The (110) surface of SnAg2Te3 (Cmc21) (13.5 Å film) was studied in PBEsol, where its γ_surf equals 0.3 J/m2. Within r²SCAN+rVV10, the (11-20) surface of KHS (R3m) (9.8 Å film) is found to have a conduction band minimum below the vacuum level of 1.5 eV. A neutral Y vacancy defect (VY) in In3Sc2YN6 (P4/mmm) (48-atom cell, from the pure elements) was studied in SevenNet-0 (machine-learned potential), where its E_f equals 5.5 eV. A 2D form of RuI3 (P-31m) (2 layers) was studied in rVV10 (remark: doubtful), where its vacuum work function equals 5.4 eV. ThAsS (P4/nmm) was studied in PBEsol, where its near-Fermi-level density of states (DOS, window half-width ≈ 0.2 eV) equals 0.353 states/eV per atom. Within PBEsol, ordered CaMg0.5Hg1.5O3 (C2/m) is found to have an average distance between Mg and its 6 nearest neighbours of 2.141 Å and an average distance between Ca and its 6 nearest neighbours of 2.336 Å. A neutral Mo vacancy defect (VMo) (site 2 of 2) in Mo3Rb2As3 (P-6m2) (32-atom cell) was studied in r²SCAN, where its near-Fermi-level density of states (DOS, window half-width ≈ 0.4 eV) equals 0.430 states/eV per atom. Within r²SCAN, a neutral Al vacancy defect (VAl) (site 1 of 2) in ordered In0.125Ga0.625Al0.25Sb (P1) (32-atom cell, from the pure elements) (remark: doubtful) is found to have an E_f of 2.2 eV. A neutral O vacancy (next to 1 Na and 3 Zn) in KNaZn3O4 (Cm) (27-atom cell) was studied in r²SCAN, where its average outward movement of the atoms coordinating the defect site equals -0.151 Å and its maximum host-atom displacement Δr_max equals 0.222 Å. A neutral Hf-on-Zn antisite in Hf4Ir3Zn (I4/mmm) (32-atom cell) was studied in r²SCAN, where its near-Fermi-level density of states (DOS, window half-width ≈ 0.4 eV) equals 0.622 states/eV per atom. A neutral Se vacancy defect (VSe) in Pb7S5Se2 (P-1) (28-atom cell) was studied in r²SCAN, where its average outward movement of the atoms coordinating the defect site equals -0.108 Å and its maximum host-atom displacement Δr_max equals 0.129 Å. Neutral Te on the Pt site (TePt) (site 3 of 4) in Pt4TiSe8Te2 (P3m1) (45-atom cell) was studied in r²SCAN+D3(BJ), where its electron spin polarization in an energy window around EF equals 12.83 %, its total magnetization of the cell equals 0.485 μB and its maximum local spin moment equals 0.187 μB. The (001) surface of Sc4AsSe4 (I4/m) (10.8 Å film) was studied in r²SCAN, where its near-Fermi-level density of states (DOS, window half-width ≈ 0.2 eV) equals 0.294 states/eV per atom. Within PBEsol, the (100) surface of CrAsTe (Pca21) (9.4 Å film) is found to have an E_vac − E_VBM of 4.8 eV. A Mn-on-Ta substitution (MnTa) in TaSi2 (P3112) (1 in 9) was studied in PBEsol, where its substitution energy equals 1.1 eV. A neutral In vacancy defect (VIn) in InAuZr (P63/mmc) (36-atom cell, from the pure elements) was studied in HSE06 (remark: doubtful: it includes the strain energy of another functional's geometry), where its E_f equals 1.2 eV. SnTe2 (P63mc) was studied in LDA, where its near-Fermi-level density of states (DOS, window half-width ≈ 0.4 eV) equals 0.533 states/eV per atom. The (101) surface of La4YGa5 (P4/mmm) (14.4 Å film) was studied in HSE06 (remark: doubtful: it includes the strain energy of another functional's geometry), where its γ_surf equals 1.2 J/m2. Within r²SCAN+rVV10, As substituting for Te (site 2 of 3) in Cd4SeTe3 (Pc) (1 in 12) is found to have a substitution energy of 1.5 eV. Within r²SCAN, a neutral Au-on-Al antisite in HfAuAl (F-43m) (48-atom cell) is found to have an average outward movement of the atoms coordinating the defect site of 0.160 Å and a maximum host-atom displacement Δr_max of 0.160 Å. Within r²SCAN+rVV10, AlAgYLa (F-43m) (remark: doubtful: it includes the strain energy of another functional's geometry) is found to have an E_f of -0.3 eV per atom. VMo3Se7Te (Cm) was studied in rVV10, where its near-Fermi-level density of states (DOS, window half-width ≈ 0.4 eV) equals 0.473 states/eV per atom. Within HSE06, a neutral native Cu interstitial (Cu(i)) in GaCuZr (P-6m2) (36-atom cell) is found to have a near-Fermi-level density of states (DOS, window half-width ≈ 0.4 eV) of 0.303 states/eV per atom. Within DD-RSH-CAM, a neutral Ca vacancy defect (VCa) in FeLaCa2O6 (R-3) (40-atom cell) (remark: not the ground state) is found to have a theoretical gap between the highest occupied and lowest unoccupied levels of 1.504 eV, a total magnetization of the cell of 14 μB and a maximum local spin moment of 3.602 μB. Within HSE06, Zn3Cd3Te4Se2 (Cm) is found to have a cell volume per atom of 30 Å^3/atom. The (11-20) surface of NbZr3N4 (R-3m) (8.0 Å film) was studied in r²SCAN+rVV10, where its vacuum work function equals 3.2 eV. Within PBEsol+D3(BJ), the (010) surface of Cs2Se (Fdd2) (9.6 Å film) is found to have an E_vac − E_VBM of 2.5 eV. The (010) surface of SrAgAl2Si (Imm2) (6.6 Å film) was studied in HSE12s (remark: doubtful), where its vacuum work function equals 3.7 eV. Within PET-OMat-S (machine-learned potential), a neutral Mn-on-Co antisite (site 2 of 3) in MnCo5Ga6 (Immm) (24-atom cell, from the pure elements) is found to have an E_f of 0.6 eV. Within r²SCAN, a neutral native B interstitial (B(i)) in Al2BAs3 (Imm2) (30-atom cell, from the pure elements) is found to have an E_f of 2.3 eV. A neutral Ag vacancy defect (VAg) (site 1 of 2) in SnAg2AsSe4 (P1) (32-atom cell) was studied in r²SCAN, where its average outward movement of the atoms coordinating the defect site equals 0.021 Å and its maximum host-atom displacement Δr_max equals 0.606 Å. Within PET-OMat-S (machine-learned potential), Hg substituting for Ga (site 1 of 2) in Ga3Al4As7 (I-4m2) (1 in 6) is found to have a substitution energy of 1.4 eV.